parallel bilayer of BN in Ab Ab stacking, with +4% biaxial strain applied, stacking notation starts at the bottom, capitals mark anions | HSE06-D3(BJ) on r²SCAN+rVV10 geometries (remark: not checked against measurements; sensitive to the layer spacing, which this method didn't relax) | energy relative to Ab Bc stacking 24.23 meV per unit cell